Computed values

Compound, Space group, System, Method, Remark, Result
gas-phase dissociative ionization e⁻ + AlH2(NEt2) → AlH(NEt2) + H⁺ + 2 e⁻, -, -, ωB97M-V//ωB97X-D3(BJ), not checked against measurements, 0 K thermochemical limit for the reaction 17.18 eV
tetragonal TiTaN2, "I4_1/amd, #141", "Cu at an interstitial site, alloy with ordered site occupancies", DFT (r2SCAN), -, partial charge on copper from Bader analysis 0.46 e; μ(Cu) 0.0 Bohr magnetons; trace of the relaxation volume tensor 18.3 Å^3; nearest Cu–N separation 1.88 angstrom; nearest Cu–Ti separation 2.21 angstrom; nearest Cu–Ta separation 2.38 angstrom
SnI4(ads) on clean Cu(111), -, "coverage 1.14 per nm², reacted: split into SnI2 (on Cu) and 2 × I (on Cu), 2 I-Sn bonds opened", r2SCAN+rVV10, -, nonlocal correlation contribution to the adsorption energy (dispersion) -1.18 eV
isolated neutral Kr–Rb diatomic system, -, "lowest state found, head-on (180° c.m. scattering), c.m. energies", scalar-relativistic MP2, not checked against measurements, minimum approach distance at an energy of 1 eV 2.646 angstrom; minimum approach distance at an energy of 3 eV 2.313 angstrom; minimum approach distance at an energy of 10 eV 1.936 angstrom; minimum approach distance at an energy of 30 eV 1.577 angstrom; minimum approach distance at an energy of 100 eV 1.188 angstrom; minimum approach distance at an energy of 300 eV 0.886 angstrom
[Zr(HPO4)(OH)2(H2O)3] = [Zr(HPO4)(OH)3(H2O)2]⁻ + H⁺ in aqueous solution, -, "ligand, in any protonation state: phosphate", PBE0-D3(BJ)/SMD//B3LYP-D4 with no outer waters and a literature proton hydration energy, the same calculation in ωB97M-V/SMD missed its lab check; the method's mean absolute error on like measurements is 4.1 log units, pK_a at 25 °C 3.5
2H-tungsten diselenide, -, "N substituting for Se, polytype 2H, measured unit-cell dimensions, charge q = -1", DFT (r2SCAN), "such values missed their lab check, which had only other elements", "ΔEB(W 4f) relative to the perfect crystal (initial state, mean of 3 atoms 2.0 Å from the defect centre) -0.32 eV; initial-state ΔBE(Se 3d) vs. defect-free crystal (single atom at r = 2.9 Å from defect center) -0.49 eV; ΔEB(Se 3d) relative to the perfect crystal (initial state, mean of 6 atoms 3.3 Å from the defect centre) -0.43 eV; ΔEB(W 4f) relative to the perfect crystal (initial state, mean of 3 atoms 3.9 Å from the defect centre) -0.33 eV; ΔEB(Se 3d) relative to the perfect crystal (initial state, mean of 3 atoms 4.2 Å from the defect centre) -0.38 eV"
O(2×2)/Ru(0001) surface with hcp-site O at 1/4 ML coverage, -, "C atom (bonded to H, 2 C and Ru, and to Ru of the surface) of intact adsorbed RuCp2, surface coverage 0.99 nm⁻²", PBEsol ΔSCF on r2SCAN+rVV10 geometries, "its lab check passed, but had no case like this", BE(C 1s) relative to the Fermi edge with single-line experimental calibration 284.62 eV
H-terminated Si(110) except at the reaction site, -, "reaction PH2C(CH3)3(g) → PHC(CH3)3* + H* (dissociative adsorption) at two bonded surface atoms (bare Si and bare Si), periodic surface cell, 1.25 nm²", r2SCAN+rVV10, this method missed its lab check on barriers, activation barrier relative to the adsorbed state 0.72 eV; transition-state energy relative to the separated reactants -0.85 eV; ΔE‡_rev 1.34 eV